Calculated properties

Within DFT (PBEsol), gamma-Nb4N3 (I4/mmm) (+2% biaxial strain in the (001) plane) is found to have a density of states within about 0.2 eV of the Fermi energy of 0.421 states/eV per atom, a total energy per atom referenced to zero strain of 18.83 meV/atom and an average of the two in-plane principal stresses (tension taken as positive) of 12.67 GPa. Within r2SCAN meta-GGA, Sn₂GeC (P4̄m2) ((001)-plane biaxial strain: +2%, cell clamped out of plane) is found to have a density of states within about 0.2 eV of the Fermi energy of 0.094 states/eV per atom, a total energy per atom referenced to zero strain of 9.192 meV/atom and an average of the two in-plane principal stresses (tension taken as positive) of 3.364 GPa. CuZn₄Ca (Cmmm) was studied in PBE+D3(BJ), where its density of states within about 0.2 eV of the Fermi energy equals 0.417 states/eV per atom. Within PBE+D3(BJ), Ga₂B₂N₃P (Pmm2) (P = 4 GPa) is found to have a density of states within about 0.2 eV of the Fermi energy of 0.185 states/eV per atom. MoVP2Br2 (P-6m2) (on the lattice of MoVP2Cl2) was studied in LDA+U, where its density of states within about 0.2 eV of the Fermi energy equals 0.891 states/eV per atom. MgPd₃ (I4/mmm) (lattice parameters set to Pd₃Tl values) was studied in r2SCAN meta-GGA, where its density of states within about 0.2 eV of the Fermi energy equals 0.878 states/eV per atom. CuSe (P4/nmm) (under uniaxial strain of +1.6% in the [110] direction) was studied in r²SCAN+rVV10, where its density of states within about 0.2 eV of the Fermi energy equals 0.692 states/eV per atom, its average Fermi velocity equals 4.553 10⁵ m/s, its total energy per atom referenced to zero strain equals 0.819 meV/atom and its tension-positive uniaxial stress equals 0.942 GPa. Within WC, BiGaPd₄Y₄ (P4/m) (remark: doubtful) is found to have a density of states within about 0.2 eV of the Fermi energy of 0.578 states/eV per atom. Ni2In-type InCu₂ (P = 5 GPa) was studied in optB88-vdW, where its density of states within about 0.2 eV of the Fermi energy equals 0.190 states/eV per atom. Within DFT (PBEsol), InCu₂Ag (F4̄3m) is found to have a density of states within about 0.2 eV of the Fermi energy of 0.267 states/eV per atom and an average Fermi velocity of 12.82 10⁵ m/s. Within DFT (PBE), SnInCu₆ (P4/mmm) (biaxial ε∥ = +1%, (001) plane) is found to have a density of states within about 0.2 eV of the Fermi energy of 0.306 states/eV per atom and an average of the two in-plane principal stresses (tension taken as positive) of 1.363 GPa. Within DFT (PBEsol), Rh₃DyC (Pm3̄m) is found to have a density of states within about 0.2 eV of the Fermi energy of 1.924 states/eV per atom, a degree of spin polarisation around EF of -89.62 % and a maximum local spin moment of 4.832 Bohr magnetons. rock-salt ZrN (Fm3̄m) (biaxial ε∥ = +1.5%, (110) plane) was studied in r2SCAN meta-GGA, where its density of states within about 0.2 eV of the Fermi energy equals 0.331 states/eV per atom, its average Fermi velocity equals 10.11 10⁵ m/s, its total energy per atom referenced to zero strain equals 8.538 meV/atom and its average of the two in-plane principal stresses (tension taken as positive) equals 7.272 GPa. Within r2SCAN meta-GGA, TaGaCGe (P3m1) is found to have a density of states within about 0.2 eV of the Fermi energy of 0.397 states/eV per atom. Within WC, InBN₂ (P6̄m2) (lattice parameters set to GaBN₂ values) is found to have a density of states within about 0.2 eV of the Fermi energy of 0.317 states/eV per atom and an average Fermi velocity of 3.024 10⁵ m/s. B2 TiRu (Pm-3m) (+3% uniaxial strain along [001]) was studied in DFT-LDA, where its density of states within about 0.2 eV of the Fermi energy equals 0.273 states/eV per atom, its average Fermi velocity equals 6.584 10⁵ m/s and its tension-positive uniaxial stress equals 10.26 GPa. Ni₃Si₅As (P3m1) was studied in DFT-LDA, where its density of states within about 0.2 eV of the Fermi energy equals 0.238 states/eV per atom. Within DFT-LDA, Ni₂PtTiSi₄ (Pm) (P = 10 GPa) (remark: doubtful: the average over energy may be far from the value at the Fermi level itself, and can even change the other way) is found to have a density of states within about 0.2 eV of the Fermi energy of 0.537 states/eV per atom. Within DFT (PBEsol), NiPtCoFe₃ (P4mm) (biaxial ε∥ = +0.5%, (001) plane) is found to have a density of states within about 0.2 eV of the Fermi energy of 0.966 states/eV per atom, a degree of spin polarisation around EF of -64.14 %, a maximum local spin moment of 2.771 Bohr magnetons, a total energy per atom referenced to zero strain of 0.251 meV/atom and an average of the two in-plane principal stresses (tension taken as positive) of 0.798 GPa. MnSnTe3 (R3) was studied in DFT (PBEsol), where its density of states within about 0.2 eV of the Fermi energy equals 0.478 states/eV per atom, its degree of spin polarisation around EF equals 33.07 % and its maximum local spin moment equals 3.703 Bohr magnetons. YS (Fm-3m) (on the lattice of LaS) was studied in r2SCAN meta-GGA, where its density of states within about 0.2 eV of the Fermi energy equals 0.539 states/eV per atom and its average Fermi velocity equals 7.605 10⁵ m/s. TiC (P6₃/mmc) was studied in DFT (PBEsol), where its density of states within about 0.2 eV of the Fermi energy equals 0.121 states/eV per atom. Within DFT (PBEsol), NiCoB (Fmmm) (P = 8 GPa) is found to have a density of states within about 0.2 eV of the Fermi energy of 0.767 states/eV per atom, a degree of spin polarisation around EF of -9.96 % and a maximum local spin moment of 0.499 Bohr magnetons. Within DFT (PBE), HfTi3Si2Ge2 (Pmm2) is found to have a density of states within about 0.2 eV of the Fermi energy of 0.524 states/eV per atom.